Simulation summary

- reaction W((CH3)3CN)2(N(CH3)2)2(g) + 12 HCHO(g) → W(s) + 6 C2H2(g) + 12 CO(g) + 21 H2(g) + 2 N2(g): r2SCAN+rVV10//rev-vdW-DF2 (remark: this method missed its lab check, putting depositions too far uphill) electronic reaction energy 27.36 eV, reaction free energy with each gas at 1 bar (200 °C) 4.88 eV, reaction free energy with each gas at 1 bar (300 °C) 1.16 eV, reaction free energy with each gas at 1 bar (400 °C) -2.61 eV
- Au (gold), diffusion of Au-site Ta via Au vacancies, path: the lowest for long-range travel: RPBE (remark: the same calculation in PBEsol missed its lab check) migration volume (positive if pressure raises the barrier) 4.8 Å³, slope of the migration barrier with tensile biaxial strain in the (111) plane (minimum over orientations) -40 meV/%, slope of the migration barrier with tensile biaxial strain in the (111) plane (maximum over orientations) -2 meV/%, slope of the migration barrier with tensile strain under uniaxial stress along [100] (minimum over orientations) -71 meV/%, slope of the migration barrier with tensile strain under uniaxial stress along [100] (maximum over orientations) 31 meV/%
- GaN (gallium nitride), P on the N site paired with interstitial F (P<sub>N</sub>–F<sub>i</sub>), charge +1, Cs symmetry, local vibrational mode: the 2nd highest of 4, mainly a stretch of Ga-P, in a phonon gap: r2SCAN (remark: its lab check passed, but had no case like this) harmonic wavenumber 485 cm-1
- reaction MoO(acac)2(OH)* → MoO2(acac)2* + H* on Mo(111), acac: acetylacetonate: harmonic transition-state theory on optB88-vdW//rev-vdW-DF2 (remark: the same calculation in rev-vdW-DF2 missed its lab check on barriers; the barrier may be far too high, as the path may not begin at the reactant's lowest pose) log10 of the backward rate constant in s⁻¹ (300 °C, per site at unit coverages) 0.4
- β-Si<sub>3</sub>N<sub>4</sub>(0001) with NH<sub>2</sub> at 6.0 × 10¹⁴ cm⁻² and NH at 6.0 × 10¹⁴ cm⁻², reaction Si-N-H* + Si2Cl6 → Si-N-Si(SiCl3)Cl2* + HCl (next cycle's ligand exchange; following N-H* + SiCl4 → N-SiCl3* + HCl and then N-SiCl3* + NH3 → N-SiCl2(NH2)* + HCl and then N-SiCl2(NH2)* + NH3 → N-SiCl(NH2)2* + HCl and then N-SiCl(NH2)2* + NH3 → N-Si(NH2)3* + HCl; the grafted Si is bonded to one NH of the surface; SiCl3 = trichlorosilyl), 1.50 nm² cell: r2SCAN+rVV10 zero-point correction to the activation barrier (from the adsorbed state) -0.17 eV, zero-point correction to the transition-state energy (relative to the separated reactants) -0.12 eV, zero-point correction to the adsorption energy before reaction 0.05 eV, zero-point correction to the reaction energy (from the separated reactants to the separated products) -0.13 eV
- a single Cl adatom on monolayer MoTe2: r2SCAN+rVV10 (remark: not checked against measurements) adsorption energy from the free atom (negative if bound) -1.389 eV
- amorphous oxide of In and Zn in the atomic ratio 1:2, Zn atom (neighbours O at 1.93, 1.95 and 1.98 Å; H at 1.87 Å; nearest metal Zn at 2.91 Å; 1.87 Å from the defect) at interstitial H (charge -1; as H on metal; nearest metals Zn at 1.9 Å, In at 1.9 Å, Zn at 1.9 Å, Zn at 3.2 Å and Zn at 3.2 Å): r2SCAN ΔSCF (remark: not checked against measurements; a learned potential made the glass; usually not the lowest form at this charge; includes a lasting rearrangement of the glass; without the cell's charged background, about 0.2 eV higher per unit of positive charge) core-level Zn 2p binding-energy shift (relative to its element's mean in the defect-free film) 0.24 eV
- rhombohedral yttrium oxyfluoride, Be on the Y site (BeY): HSE06 distance from the Be atom to its nearest neighbour, O (charge -1) 1.60 Å, displacement of the Be atom from the lattice site (charge -1) 1.04 Å
- HfO<sub>2</sub> (amorphous, 6.7 surface OH per nm²), C atom (in C4H10O3P; bonded to 2 H, C and P) of reacted BuPO3H2 (split into C4H10O3P (on Hf) and H (on O)), coverage 0.42 per nm²: r2SCAN+rVV10 (remark: one small patch, and a learned potential made the glass; other products may be lower) shortest bond length C-H 1.09 Å, longest bond length C-H 1.10 Å, bond length C-C 1.53 Å, bond length C-P 1.79 Å, height above the adsorbate-free surface's top heavy atom 0.7 Å
- Mg atom inserted into amorphous Y<sub>2</sub>O<sub>3</sub>, charge +2, mean over cells: r2SCAN (remark: a learned potential made the glass) Bader charge of Mg (at the start of migration) 1.73 e, net spin moment (at the start of migration) 0.0 μB, distance from Mg to its nearest atom (at the start of migration) 1.97 Å, strain energy of the glass (at the start of migration) 3.20 eV
- 2H-MoTe2 (P63/mmc) with Sb on 2.08% of the Te sites (5.4×10²⁰ cm⁻³), bulk layered crystal, periodic array of neutral dopants, at the undoped r2SCAN+rVV10 lattice, no spin-orbit coupling: LAK on r2SCAN+rVV10 geometries (remark: not checked against measurements) shift of the valence band edge on doping (aligned at the host's cores) 0.086 eV, spectral weight kept by the valence band edge 88 %, share of the valence band edge on Sb 5.6 %, shift of the conduction band edge on doping (aligned at the host's cores) 0.023 eV, spectral weight kept by the conduction band edge 99 %, share of the conduction band edge on Sb 0.4 %
- the reaction CHCCHC* → CCHCC* + H* on Ir(100): rev-vdW-DF2 C-H distance in the transition state (breaking bond) 1.51 Å, magnitude of the transition state's imaginary frequency (rigid slab) 881 cm-1, net Bader charge on the adsorbate in the transition state -0.69 e, zero-point correction to the forward barrier -0.14 eV
- Si0.5Ge0.5(100)-(2×1), with one H on each dimer atom, then modified (added O: 6.5 per nm²), recoil ejection of O from the surface, kick along the outward normal to the O atom, which has 2 O-Si bonds to the surface and lies 1.21 Å below the highest atom, 1.22 nm² cell at 0 K: r2SCAN (remark: Bader's method divides the host's own bonds unreliably) mean Bader charge of the Si bonded to it (before the kick) 2.83 e
- 4H-silicon carbide, O on the C site paired with interstitial H (O<sub>C</sub>–H<sub>i</sub>), on the quasi-cubic site of C, net spin 1 μB at charge 0 and 0 μB at charge -1, in a metastable form at charge 0: HISS (remark: one vibration describes it poorly; from an extrapolated curve; such barriers missed their lab check, and real ones can be far lower) Marcus capture barrier (electron capture at charge 0) 0.27 eV, Marcus capture barrier (hole capture at charge -1) 0.57 eV
- the reaction Si3H8* → SiH3SiH2SiH2* + H* on Si-terminated NiSi2(111) precovered with 15.6 Ni per nm², 1.15 nm² cell: optB88-vdW//rev-vdW-DF2 (remark: the same calculation in rev-vdW-DF2 missed its lab check on clean surfaces' barriers; it binds differently on the clean surface) energy of the transition state less that on the clean surface, both relative to the gas -2.80 eV
- rearranged form of amorphous Al2O3 with F, then modified (O replaced by 2 F: 1.8 per nm²), recoil ejection of AlF from the surface, kick along the outward normal to the group AlF as a whole, which has 1 Al-O and 3 Al-F bonds to the surface and whose Al lies 1.46 Å below the highest atom, 1.11 nm² cell at 0 K, one trajectory after a recoil of 13.15 eV, the departing fragment being the kicked atoms with any ligands that hung on them, less any that have broken away: r2SCAN molecular dynamics (remark: a learned potential made the glass) kinetic energy of the departing fragment along the normal (at 7.32 fs) 11.43 eV, kinetic energy of the departing fragment along the normal (at 15.04 fs) 8.47 eV, kinetic energy of the departing fragment along the normal (at 23.94 fs) 5.53 eV, kinetic energy of the departing fragment along the normal (at 38.11 fs) 2.40 eV, kinetic energy of the departing fragment along the normal (at 55.69 fs) 1.53 eV, kinetic energy of the departing fragment along the normal (at 76.81 fs) 1.05 eV
- HfZrO4 (space group Pc), S on O's site, polar orthorhombic phase, Hf and Zr in alternate (001) planes, charge +1, spin 1/2, on the O site with 2 Hf and 1 Zr at a mean 2.11 Å, about C1 symmetry, nucleus: S with 2 Hf at 2.37 to 2.47 Å, 1 Zr at 2.50 Å and 2 O at 2.60 to 2.65 Å, part of the defect and with the most spin: DD-PBE0 on HSE06 geometries (remark: this charge is never the stable one; the isotropic part lacks core polarization) isotropic ³³S hyperfine coupling a 23.1 MHz, axial ³³S hyperfine coupling b (A∥ = a + 2b) 68.5 MHz
- the intermediate in the aqueous cleavage of the Si-O bond of Si(OH)2F-OSi(OH)3 (a cluster model of SiO2) by F⁻, no further explicit waters, etchant at 1 mol/L, associative path; at this point: adduct: ωB97M-V/SMD//B3LYP-D4 Si-O Wiberg bond order (bond to the leaving group) 0.65, intrinsic atomic orbital charge on the central Si 1.95 e, intrinsic atomic orbital charge on the leaving O -1.03 e
- interstitial H in amorphous In-Y oxide (In:Y = 5:1), mean over sites: HSE06 + transition-state theory with r2SCAN prefactors (remark: a learned potential made the glass; not checked against measurements; only 4 of 12 sites gave a value; a larger cell would probably lower r2SCAN's barrier at some sites) log10 of the lowest-barrier hop's rate per second (charge -1, from H on metal to a hydroxyl, at 100 °C) 0.4, log10 of the lowest-barrier hop's rate per second (charge -1, from H on metal to a hydroxyl, at 250 °C) 4.1, log10 of the lowest-barrier hop's rate per second (charge -1, from H on metal to a hydroxyl, at 400 °C) 6.2
- amorphous In-Ga oxide (In:Ga = 1:5), Ga atom (with a share of the trapped electrons; neighbours O at 1.93, 1.94 and 2.00 Å; nearest metal Ga at 2.41 Å; 2.58 Å from the defect) at interstitial H (charge -1; as a hydroxyl; nearest metals Ga at 2.3 Å, Ga at 2.5 Å, Ga at 2.6 Å, Ga at 2.7 Å and Ga at 2.9 Å): HSE06 ΔSCF on r2SCAN geometries (remark: not checked against measurements; a learned potential made the glass; metals trap two of the electrons, and in HSE06 such forms are almost never as stable as charge +1; includes a lasting rearrangement of the glass; without the cell's charged background, about 0.2 eV higher per unit of positive charge) core-level Ga 2p binding-energy shift (relative to its element's mean in the defect-free film) -0.47 eV
- cubic Al<sub>4</sub>AsSb<sub>3</sub> (space group #215), Ge on the Sb site (GeSb), an ordered alloy: r2SCAN+rVV10 Bader charge of the Ge atom (defect charge 0) -2.01 e, Bader charge of the Ge atom (defect charge -1) -2.26 e
- second transition state in the aqueous oxidation of the Ge-Ge bond of Ge(OH)3-GeH3 (a cluster model of germanium) by peracetic acid with HF, 3 further explicit waters, etchant at 1 mol/L, its parts already together, multistep oxidation; at this point: 3 H transfers: ωB97M-V/SMD//B3LYP-D4 Ge-Ge Wiberg bond order (bond to the leaving group) 0.90, intrinsic atomic orbital charge on the central Ge 1.38 e, intrinsic atomic orbital charge on the leaving Ge 0.27 e
- Sn(NMe2)4 adsorbed on bare GaAs(110), coverage 0.74 per nm², intact: r2SCAN+rVV10 (remark: partly dissociated, with a bond stretched by over 18%) shortest bond from adsorbate Sn to surface As 2.65 Å, shortest bond from adsorbate N to surface Ga 2.02 Å, largest change in Sn-N bond length on adsorption 0.512 Å, largest change in C-N bond length on adsorption -0.021 Å, largest change in C-H bond length on adsorption -0.016 Å
- insertion channel of the gas-phase SiF<sub>2</sub> + Pt(CH<sub>3</sub>)<sub>2</sub>(CO)<sub>2</sub> reaction leading to Pt(SiF<sub>2</sub>CH<sub>3</sub>)(CH<sub>3</sub>)(CO)<sub>2</sub>: transition-state theory with Eckart tunneling on r2SCAN-D4//ωB97X-D3(BJ) (remark: the same calculation in ωB97M-V missed its lab check on rates; may be far slower at low pressure) log10 of the rate constant in cm³ molecule⁻¹ s⁻¹ (100 °C, high-pressure limit) -12.6, log10 of the rate constant in cm³ molecule⁻¹ s⁻¹ (200 °C, high-pressure limit) -13.1, log10 of the rate constant in cm³ molecule⁻¹ s⁻¹ (300 °C, high-pressure limit) -13.4, log10 of the rate constant in cm³ molecule⁻¹ s⁻¹ (400 °C, high-pressure limit) -13.6